Within DFT-PBE, AlN2Sc in C2/m (uniaxial strain ∥ [001]: -2%) is found to have a strain-induced change in total energy of 4.633 meV/atom and a longitudinal stress in uniaxial tension (+) or compression (−) of -7.537 GPa.